Computed values

formula & method & remark & result \\
\hline
single Y atom on free-standing monolayer 1H-WS2 with a V_WS3 vacancy complex (one W and three neighbouring S, cut from the upper face) & rev-vdW-DF2 on r2SCAN+rVV10 geometries & not checked against measurements; leaving the opening costs more & penetration barrier from above, relative to the landing site 0.73 eV; permeation barrier through the sheet from the lower side, relative to the adsorption site where the atom lands 0.31 eV; Eb for penetration through the sheet, from the most stable site 0.91 eV \\
one Co atom on free-standing monolayer 1T-PtS2 with two S vacancies, one in each face and as close as they can be & HSE06+rVV10 on r2SCAN+rVV10 geometries & not checked against measurements; the saddle is unconfirmed; the empty opening is metastable; assumes that the spin changes freely; leaving the opening costs more & cross-layer diffusion barrier starting at the landing site 0.70 eV \\
one Mo atom on a free-standing GaSe monolayer missing one Se atom from its upper face & r2SCAN+rVV10 & not checked against measurements; the top is a crossing of two electronic states; a trap on the path costs more to leave; from below, a trap on the path costs more to leave; leaving the opening costs more & penetration barrier from above, relative to the landing site 1.98 eV; permeation barrier through the sheet from the lower side, relative to the adsorption site where the atom lands 0.30 eV \\
single Rh atom on free-standing monolayer 1H-MoTe2 with a single Mo vacancy & r2SCAN+rVV10 & not checked against measurements; a trap on the path costs more to leave; leaving the opening costs more & cross-layer diffusion barrier starting at the landing site 0.65 eV \\
single-atom Co on a free-standing graphene monolayer with a C divacancy & HSE06+rVV10 on r2SCAN+rVV10 geometries & not checked against measurements; leaving the opening costs more; this method shows no barrier at that structure & cross-layer diffusion barrier starting at the landing site -0.06 eV \\
single strontium adatom on suspended monolayer TiS2 (1T polytype) without defects & RPBE on r2SCAN+rVV10 geometries & not checked against measurements & cross-layer diffusion barrier starting at the landing site 4.54 eV \\
one silver atom on an unsupported, defect-free monolayer of 1H-MoSe2 & r2SCAN+rVV10 & not checked against measurements & cross-layer diffusion barrier starting at the landing site 4.03 eV \\
Zn single atom on suspended monolayer h-BN containing a four-atom vacancy cluster (B + 3 nearest neighbours) & HSE06+rVV10 on r2SCAN+rVV10 geometries & not checked against measurements & cross-layer diffusion barrier starting at the landing site 2.06 eV \\